DFT results

CCSD(T) with measured sublimation enthalpies predicts that the reaction 4 AlH3(N(CH3)3)(g) + RuOF4(g) → Ru(s) + 4 AlF(g) + 4 N(CH3)3(g) + 5 H2(g) + H2O(g) has a heat of reaction at 298 K (ΔH) of -5.65 eV.
ωB97M(2) with measured sublimation enthalpies and rev-vdW-DF2's formation energy of the solid predicts that the reaction TaCl5(g) + 13/2 Si2Cl6(g) → TaSi2(s) + 11 SiCl4(g) (remark: the same calculation in ωB97M-V missed its lab check) has a heat of reaction at 298 K (ΔH) of -2.92 eV.
ωB97M(2) with measured sublimation enthalpies and rev-vdW-DF2's formation energy of the solid predicts that the overall reaction 2 RuH2(PF3)4(g) + 6 SiH2I2(g) → Ru2Si3(s) + 3 SiI4(g) + 8 PF3(g) + 8 H2(g) (remark: the same calculation in ωB97M-V missed its lab check) has a heat of reaction at 298 K (ΔH) of 1.63 eV.
CCSD(T) with measured sublimation enthalpies predicts that the reaction Mo(N(CH3)2)4(g) + 4 (CH3)2NNH2(g) → Mo(s) + 4 CH3NCH2(g) + 8 HCN(g) + 14 H2(g) has a heat of reaction at 298 K (ΔH) of 9.45 eV.